According to DFT (r2SCAN), the (201) surface of Y3ZrN4 [Cmmm] has a specific surface energy of 1.21 J/m².

At the r²SCAN+U+rVV10 level, FeTa2S6 [P1] shows a B_0 of 39 GPa.

According to DFT (r2SCAN), ordered RhIn0.2Ga0.8 [P4/mmm] has a heat of formation of -0.69 eV per atom.

According to DFT (r2SCAN), CrAu7 [Fm-3m] has a shear modulus of 24 GPa and an E of 68 GPa.

According to r²SCAN+rVV10, Er2AsBr2 [P-3m1] has an exfoliation energy per unit area of 14.32 meV/Å².

At the hybrid DFT (HSE06) level, Mg4Mn5Te3O18 [P-1] shows a maximum local magnetic moment of 4.19 μB, a volume magnetization μ_0M of 0.00 T and a FM stabilisation energy against the most favourable competing order of -13 meV per magnetic atom.

According to DFT (r2SCAN), the (10-11) surface of RuIr2Si2 [P-3m1] has an E_vac − E_F of 5.04 eV.

At the DFT (r2SCAN) level, Sr3CaO4 [Pm-3m] shows a magnetic moment per atom of 0.00 μB per atom.

At the r²SCAN+rVV10 level, HgAlI4 [P-1] shows a heat of formation of -0.61 eV per atom.

At the r²SCAN, quasi-harmonic to first order level, Sr2ZnGe2O7 [P-421m] shows a mean linear thermal expansion coefficient at 300 K from r2SCAN of 10.4 10⁻⁶/K, a r²SCAN mean coefficient of linear thermal expansion (CLTE) between 300 and 1000 K of 11.6 10⁻⁶/K, a mode-averaged Grüneisen parameter at 300 K calculated with the r²SCAN functional of 1.22 and a (∂P/∂T)_V at 300 K (r2SCAN) of 2.63 MPa/K.

According to DFT (r2SCAN), a (101)-oriented surface of Ba3SnO4 [Pnma] has a specific surface energy of 0.51 J/m².

At the r²SCAN, quasi-harmonic to first order level, Ti3GeN2 [P6_3/mmc] shows a mean linear thermal expansion coefficient at 300 K from r2SCAN of 9.1 10⁻⁶/K, a r²SCAN mean coefficient of linear thermal expansion (CLTE) between 300 and 1000 K of 10.7 10⁻⁶/K, a mode-averaged Grüneisen parameter at 300 K calculated with the r²SCAN functional of 1.91 and a (∂P/∂T)_V at 300 K (r2SCAN) of 5.47 MPa/K.

According to r²SCAN+U, angelellite (Fe4O3(AsO4)2) [P-1] has a heat of formation of -1.59 eV per atom.

According to r²SCAN+rVV10, SrRuB [P4/nmm] has a shear modulus of 24 GPa and an E of 60 GPa.

At the r²SCAN+rVV10 level, CuGeAsTe [Pca21] shows a heat of formation of -0.06 eV per atom.

According to r²SCAN+U, alpha-Sr2Cu(BO3)2 has a heat of formation of -2.70 eV per atom.